HSE06 predicts that the Lu–Si complex (Lu<sub>Hf</sub>–Si<sub>Hf</sub>) in monoclinic HfO<sub>2</sub> in P2<sub>1</sub>/c, no. 14 (charge 0, spin 1/2, about C1 symmetry, nucleus: Hf with 7 O at 2.02 to 2.32 Å, 2.11 Å from the atom with the most spin) (remark: a lower, rearranged state exists; the isotropic part lacks core polarization) has an A<sub>iso</sub>(¹⁷⁷Hf) of -9.57 MHz and a ¹⁷⁷Hf anisotropic hyperfine parameter b (A∥ = a + 2b) of 0.70 MHz.

G0W0 from r2SCAN + r2SCAN relaxation energies predicts that a Li dopant on a Ge site in α-quartz GeO<sub>2</sub> (remark: the host's gap may be too narrow; the carriers probably lie mostly on the host's atoms; not converged with the cell's size; not checked against measurements) has a (+1/+2) CTL above the VBM of 2.12 eV and a (−1/0) CTL above the VBM of 3.36 eV.

harmonic transition-state theory on r2SCAN+rVV10//rev-vdW-DF2 gives the reaction RuCp2* → Ru(cyclo[CCHCHCHCH])(Cp)* + H* on Ru(10-15) precovered with 11.8 H per nm² (1.69 nm² cell) (remark: the same calculation in rev-vdW-DF2 missed its lab check on clean surfaces' barriers; may be too fast, as any rise to the separated fragments isn't counted) a base-10 logarithm of the reaction probability per incident gas molecule at 300 °C, if not blocked by the layer of 0.0.

r2SCAN predicts that heavily manganese-doped SiGe (F-43m, 1.5×10²¹ dopant atoms/cm³ on 6.25% of the silicon sites) (ordered alloy, periodic array of neutral dopants, at the undoped r2SCAN lattice, no spin-orbit coupling) (remark: not checked against measurements) has a calculated host bandgap before doping of 0.774 eV.